Calculated properties

Compound; Symmetry; System; Functional; Remark; Result
Ca2AsPO7; Cm; hole transport; r²SCAN with spin–orbit coupling; -; "Seebeck coefficient α for a doping density of 1e+18/cm³ at room temperature 681 μV/K; Seebeck coefficient α for a doping density of 1e+19/cm³ at room temperature 483 μV/K; Seebeck coefficient α for a doping density of 1e+20/cm³ at room temperature 287 μV/K; Seebeck coefficient α for a doping density of 1e+21/cm³ at room temperature 111 μV/K"
ordered In0.75Al0.25N; Cm; -; r²SCAN; -; "one-dimensional rms displacement of In atoms at 0 K 0.034 Å; one-dimensional rms displacement of Al atoms at 0 K 0.045 Å; one-dimensional rms displacement of N atoms at 0 K 0.052 Å"
MnCuTeS; R3m; temperature: 300 K; r²SCAN; "metallic, and in good metals electrons carry most of the heat; the lattice part leaves out scattering by electrons, so may be too high"; "lattice thermal conductivity κL in the a direction 6.0 W m⁻¹ K⁻¹; lattice thermal conductivity along the b axis 6.0 W m⁻¹ K⁻¹; phonon thermal conductivity parallel to c 5.2 W m⁻¹ K⁻¹"
ZnBeGe2As4; I-4; hole transport; HSE06 with spin–orbit coupling; -; "(S²σ/τ)_max at room temperature subject to abs(S) ≥ 100 μV/K 6.2 ×10¹⁰ W/(m K² s); (S²σ/τ)_max at T = 600 K subject to abs(S) ≥ 100 μV/K 27 ×10¹⁰ W/(m K² s); (S²σ/τ)_max at T = 900 K subject to abs(S) ≥ 100 μV/K 57 ×10¹⁰ W/(m K² s)"
Al5Sb3Te3; Pmm2; -; r²SCAN and r²SCAN+rVV10; signs depend on the cell's orientation; "ionic contribution to the Pockels coefficient r13 0.25 pm/V; ionic contribution to the Pockels coefficient r51 0.30 pm/V; ionic contribution to the Pockels coefficient r42 -0.55 pm/V; ionic contribution to the Pockels coefficient r23 -0.61 pm/V; ionic contribution to the Pockels coefficient r33 -0.21 pm/V"
SnGaAgSe4; I-4; temperature: 600 K; r²SCAN+rVV10; -; "lattice thermal conductivity κL 0.93 W m⁻¹ K⁻¹; isotope-pure lattice thermal conductivity (LTC) 0.93 W m⁻¹ K⁻¹; κ_lat (grain size 100 nm) 0.69 W m⁻¹ K⁻¹; phonon thermal diffusivity Dph 0.61 mm²/s; ρc_v 1.53 MJ/(m³ K); heat-capacity-weighted anharmonic linewidth-to-frequency ratio in percent 5.1"
AuAgBaGeSe4; C2; -; r²SCAN+rVV10 and r²SCAN; -; "elastic modulus c44 11.5 GPa; elastic modulus c55 13.7 GPa; elastic modulus c66 11.2 GPa; elastic modulus c15 -15.2 GPa; elastic modulus c25 -0.4 GPa; elastic modulus c35 -11.0 GPa"
Ga4CdSb4Se; R3m; -; r²SCAN+rVV10; -; "average second-order on-site IFC of Cd atoms 80 N/m; average second-order on-site IFC of Ga atoms 135 N/m; average second-order on-site IFC of Sb atoms 154 N/m; average second-order on-site IFC of Se atoms 115 N/m"
MgCd3Se4; P-43m; electrons; r²SCAN with spin–orbit coupling; -; "Seebeck coefficient α for a doping density of 1e+18/cm³ at 600 K -335 μV/K; Seebeck coefficient α for a doping density of 1e+19/cm³ at 600 K -155 μV/K; Seebeck coefficient α for a doping density of 1e+20/cm³ at 600 K -48 μV/K"
Ca6CoC2N7; P21212; -; r²SCAN; -; "u_rms(Ca) along a at 298 K 0.088 Å; √⟨u_b²⟩ of Ca at 298 K 0.090 Å; rms thermal displacement of Ca atoms parallel to c at 298 K 0.090 Å; u_rms(Co) along a at 298 K 0.075 Å; √⟨u_b²⟩ of Co at 298 K 0.084 Å; rms thermal displacement of Co atoms parallel to c at 298 K 0.087 Å"
CdCeAsO; P4/nmm; temperature: 300 K; r²SCAN; -; "frequency at 50% cumulative lattice thermal conductivity for 100 nm grains 57 cm⁻¹; frequency at 90% cumulative lattice thermal conductivity for 100 nm grains 288 cm⁻¹"
hexagonal HfB2; -; temperature: 300 K; r²SCAN; -; "cubic-to-harmonic force ratio in percent at classical thermal displacements 10; 100 × τ_4ph⁻¹/τ_total⁻¹ for heat-carrying modes 2; percentage of lattice thermal conductivity from wave-like tunnelling 0.00"
CoSb3; Im-3; -; r²SCAN; -; frequency of the highest polar LO mode 282 cm⁻¹
YbB2O4; Pbcn; -; r²SCAN; -; "average second-order on-site IFC of Yb atoms 107 N/m; average second-order on-site IFC of B atoms 632 N/m; average second-order on-site IFC of O atoms 388 N/m"
CrGdTeO6; P-31c; temperature: 300 K; r²SCAN+U; -; "cubic-to-harmonic force ratio in percent at classical thermal displacements 13; 100 × τ_4ph⁻¹/τ_total⁻¹ for heat-carrying modes 4; percentage of lattice thermal conductivity from wave-like tunnelling 3"
SnAu2SrSe4; I222; -; r²SCAN with spin–orbit coupling; The undoped crystal's own electrons and holes change the coefficient by 10 μV/K or more up to 10¹⁸ per cm³ at 900 K, and the second set's often at heavier doping and lower temperature too. Those values hang on the gap, and on giving electrons and holes the same relaxation time. r2SCAN usually makes a gap too narrow. HSE06 gives these bands a gap of 1.28 eV; "ni(600 K) 7e+15 per cm³; ni(900 K) 3.2e+17 per cm³"